DFT results

At the HSE06@PBE level, the Se5 Te1 (100) surface (space group No. 5) (film 21.1 angstroms in thickness) shows a calculated minimum vertical band gap of 1.034 eV.

At the LDA level, the Ba3 Ge2 Mg1 (010) surface (space group No. 72) (film 23.0 angstroms in thickness) (remark: doubtful: the gap is so narrow that the bands may be crossed or inverted) shows a calculated minimum vertical band gap of 0.072 eV.